DFT results

Formula	Space group	Case	Functional	Remark	Result
YGeSbTe4	Cm	-	perturbation theory (r2SCAN)	-	AMSET input high-frequency relative permittivity 11.4
AsSTm	Pnma	(100)-oriented surface	r2SCAN+rVV10	-	E_surf 0.8 J m⁻²
MgCd3Sb4	Pc	-	r2SCAN+rVV10	-	theoretical bandgap 0.5 eV
Ga3Rh	Cmcm	-	DFT (r2SCAN)	-	incompressibility 113 GPa
Ba2F2O2Pd	I4/mmm	-	DFT (r2SCAN)	the magnetic order is undecided	net magnetic moment μ 0.0 μB per atom
HoScMg	Pnma	-	DFT (PBEsol)	-	volume per atom 25 Å3/atom
Ta7Ti	R-3m	-	DFT (PBEsol)	-	formation energy per atom 0.0 eV atom⁻¹
CaIn2Te3	P-3m1	spin-orbit: if heavy	the Boltzmann equation for a metal (r2SCAN, scaled by Ziman's formula, with PBEsol's spin-orbit correction)	-	phonon contribution to the resistivity at 77 K from Ziman's formula with the r2SCAN functional and any spin-orbit coupling (SOC) correction 45.02 μΩ·cm
Ag2F4Li3	P3m1	-	r2SCAN, quasi-harmonic to first order	-	r²SCAN orientation-averaged coefficient of linear thermal expansion at 300 K 22.3 ppm/K; average Grüneisen parameter at 300 K (r2SCAN) 1.38; r2SCAN thermal pressure coefficient at 300 K 4.03 MPa/K
CuLaPt4	P-6m2	-	DFT (r2SCAN)	-	incompressibility 179 GPa
Co6CuGaNi8	I4/mmm	-	DFT (r2SCAN)	-	largest site-resolved magnetic moment 2.06 μ_B; Js 1.10 T; absolute spin polarisation at the Fermi level 62 %; energy of the lowest non-ferromagnetic order relative to the ferromagnetic state 50 meV per magnetic atom
B12MoNb5	R-3m	-	DFT (r2SCAN)	-	volumetric mass density 6.96 g cm⁻³; cohesion energy 6.90 eV atom⁻¹; DOS(EF) 0.383 per eV per atom
AlB2GdO6	Ibam	temperature: 300	DFT (r2SCAN)	without scattering by spins	largest principal value of the r2SCAN BTE lattice thermal conductivity tensor at 300 K 6.30 W/m-K; average lattice thermal conductivity κL at 300 K without isotope scattering (Boltzmann transport equation, r2SCAN) 5.49 W/m-K; phononic thermal conductivity κph parallel to the crystallographic a axis at 300 K from the BTE at the r2SCAN level 6.30 W/m-K; component of the lattice thermal conductivity tensor along b at 300 K (DFT-r2SCAN, BTE) 4.31 W/m-K; lattice contribution to the c-axis thermal conductivity at 300 K from Boltzmann transport theory at the r2SCAN level 5.65 W/m-K
ZrAg2	P6/mmm	-	DFT (r2SCAN)	-	volume per atom 19 Å3/atom
Cu5PtZn3	Imm2	-	DFT (r2SCAN)	-	modulus of rigidity 43 GPa; modulus of elasticity in tension 119 GPa
B6ScTa2	P6/mmm	-	DFT (r2SCAN)	-	formation energy per atom -0.9 eV atom⁻¹
NiO9P2W	Pnma	-	r2SCAN+U	the magnetic order is undecided	largest site-resolved magnetic moment 1.71 μ_B; Js 0.14 T; energy of the lowest non-ferromagnetic order relative to the ferromagnetic state 0.0 meV per magnetic atom
C3MoW3	P6_3mc	start: r²SCAN	G₀W₀@r2SCAN	-	G0W0 electron lifetime at 2 eV 10.3 fs; hot-electron inelastic mean free path at 2 eV calculated with G0W0 5.2 nm; G0W0 hole lifetime at 2 eV 7.4 fs; inelastic mean free path (IMFP) of 2 eV holes from G₀W₀ 1.5 nm; hot-electron inelastic mean free path at 5 eV calculated with G0W0 0.8 nm
Hf2InIr4Sn	P4/mmm	gap: HSE06	PBEsol, with independent particles	-	thickness for OD 3 at 193 nm 42 nm; film n at 193 nm 1.83; Im(ñ) of the film at 193 nm 2.52
GeHfNi	F-43m	(110)-oriented surface, no spin	r2SCAN+rVV10	-	E_surf 2.6 J m⁻²
Li2MgS4Th	I-42m	-	DFT (r2SCAN)	-	volumetric mass density 4.19 g cm⁻³; energy relative to the most stable decomposition products 132 meV per atom; cohesion energy 4.55 eV atom⁻¹
OsW2Te4	P-1	temperature: 600, bands: hse06, carriers: electrons, doping: 19	r2SCAN's bands fitted to HSE06's (with spin-orbit coupling)	-	Eg of the adopted band structure in HSE06 with spin-orbit interaction 0.40 eV
CsCaInS3	Pnma	-	vdW-DF3-opt2	-	formation energy per atom -1.4 eV atom⁻¹
MgOSr3	Pm-3m	-	r2SCAN+rVV10	-	volumetric mass density 3.42 g cm⁻³; energy relative to the most stable decomposition products 68 meV per atom; cohesion energy 3.28 eV atom⁻¹; DOS(EF) 0.72 per eV per atom